{"formula": "CoTaAs", "sg": "Pnma, no. 62", "xc": "r2SCAN meta-GGA", "plasma energy [eV]": 2.55, "root mean square (RMS) electron velocity on the Fermi surface [×10⁵ m/s]": 3.06, "ρλ [×10⁻¹⁶ Ω m²]": 25.2, "smallest principal plasma frequency [eV]": 2.52, "ħω_p (max) [eV]": 2.56, "ρλ product along the best axis [×10⁻¹⁶ Ω m²]": 22.1}
{"formula": "Y2NiGa10", "sg": "I4/mmm", "xc": "r2SCAN meta-GGA", "plasma energy [eV]": 3.70, "root mean square (RMS) electron velocity on the Fermi surface [×10⁵ m/s]": 6.76, "ρλ [×10⁻¹⁶ Ω m²]": 27.7, "smallest principal plasma frequency [eV]": 1.88, "ħω_p (max) [eV]": 4.33, "ρλ product along the best axis [×10⁻¹⁶ Ω m²]": 21.0}
{"formula": "Zn₃Pt₄Ni", "sg": "I4/mmm, no. 139", "xc": "r2SCAN meta-GGA", "plasma energy [eV]": 3.80, "root mean square (RMS) electron velocity on the Fermi surface [×10⁵ m/s]": 5.10, "ρλ [×10⁻¹⁶ Ω m²]": 18.5, "smallest principal plasma frequency [eV]": 3.65, "ħω_p (max) [eV]": 3.87, "ρλ product along the best axis [×10⁻¹⁶ Ω m²]": 18.1}
{"formula": "AuPd₂Zr", "sg": "Pmmn, no. 59", "xc": "r2SCAN meta-GGA", "plasma energy [eV]": 4.54, "root mean square (RMS) electron velocity on the Fermi surface [×10⁵ m/s]": 5.87, "ρλ [×10⁻¹⁶ Ω m²]": 14.6, "smallest principal plasma frequency [eV]": 3.66, "ħω_p (max) [eV]": 4.96, "ρλ product along the best axis [×10⁻¹⁶ Ω m²]": 12.1}